Calculated properties

DFT (PBE) run on MoReTa2S8 in Cm, #8 (remark: doubtful: it includes the strain energy of another functional's geometry) finished: TaMoS4–TaReS4 mixing energy (Pm endmembers as reference) = -8.512 meV/atom